First-principles data

formula; symmetry; case; theory; remark; electronic density of states near the Fermi level (within about 0.4 eV) [states/eV per atom]
δ-tungsten mononitride; P-6m2, no. 187; Se dopant on a N site, substitution level 1/18; HSE12s; doubtful: the cells may differ in a second way, such as a distortion that only some of them made, so their differences needn't come from the stated change; 0.353
Sc2RhZn; Fm-3m; -; DFT-r2SCAN; -; 0.576